When an O atom (bonded to 1 In and 2 Zn; 4.00 Å from the defect) at an O vacancy (charge 0; the missing O was bonded to 3 In; nearest metals In at 1.9 Å, In at 2.0 Å, In at 3.0 Å, Zn at 3.3 Å and In at 3.6 Å) in low-density a-InGaZnO$_4$ model with ρ = 4.75 g·cm⁻³ is calculated with DFT (r2SCAN) (remark: not checked against measurements; a learned potential made the glass; with the core hole its sign may differ), the initial-state O 1s binding energy relative to the average for oxygen in the defect-free film is -0.43 eV and the initial-state ΔBE(O 1s) vs. the same atom without the defect is -0.03 eV.